Within r2SCAN, a free-standing 3.9 nm thick (100) film of PtAl in P213 (32 atomic layers, both faces Al/Pt-terminated and cut 0.92 Å above the next Al/Pt layer, 300 K, current along the more conductive in-plane <100> axis, by projection on atomic spheres) is found to have a relative contribution of atomic layer 25 from the top (aluminum and platinum) to the ballistic conductance of 2.6 %, a relative contribution of atomic layer 26 from the top (aluminum and platinum) to the ballistic conductance of 2.9 %, a relative contribution of atomic layer 27 from the top (aluminum and platinum) to the ballistic conductance of 3.1 %, a relative contribution of atomic layer 28 from the top (aluminum and platinum) to the ballistic conductance of 3.7 %, a relative contribution of atomic layer 29 from the top (aluminum and platinum) to the ballistic conductance of 4.6 % and a relative contribution of atomic layer 30 from the top (aluminum and platinum) to the ballistic conductance of 4.4 %.
Within r2SCAN, a free-standing (100) slab, 0.84 nm thick, of AlSc in No. 221 (5 atomic layers, both faces Al-terminated, 300 K, current along [010], by projection on atomic spheres) is found to have a fraction of the ballistic conductance carried by layer 1 from the top (Al) of 7.3 %, a fraction of the ballistic conductance carried by layer 2 from the top (Sc) of 40.1 % and a fraction of the ballistic conductance carried by layer 3 from the top (Al) of 5.2 %.
Within r2SCAN, a free-standing (110) slab, 1.12 nm thick, of HfN in No. 225 (7 atomic layers, 300 K, current along [1-10], by projection on atomic spheres) (remark: magnetic here, unlike the bulk, perhaps spuriously) is found to have a relative contribution of atomic layer 1 from the top (hafnium and nitrogen) to the ballistic conductance of 17.7 %, a relative contribution of atomic layer 2 from the top (hafnium and nitrogen) to the ballistic conductance of 10.0 %, a relative contribution of atomic layer 3 from the top (hafnium and nitrogen) to the ballistic conductance of 14.2 % and a relative contribution of atomic layer 4 from the top (hafnium and nitrogen) to the ballistic conductance of 16.2 %.
Within r2SCAN, a free-standing 1.13 nm thick (112) film of NbAs in I41md (10 atomic layers, unlike faces with the top one Nb-terminated, with 3.2 H atoms/nm² adsorbed in an ordered layer on the top face, 300 K, current along [1-10], by projection on atomic spheres) (remark: magnetic here, unlike the bulk, perhaps spuriously; functionals differ widely on its moments; very sensitive to the Fermi level) is found to have a fraction of the ballistic conductance carried by layer 6 from the top (As) of 1.2 %, a fraction of the ballistic conductance carried by layer 7 from the top (Nb) of 16.4 %, a fraction of the ballistic conductance carried by layer 8 from the top (As) of 1.7 %, a fraction of the ballistic conductance carried by layer 9 from the top (Nb) of 24.0 % and a fraction of the ballistic conductance carried by layer 10 from the top (As) of 1.8 %.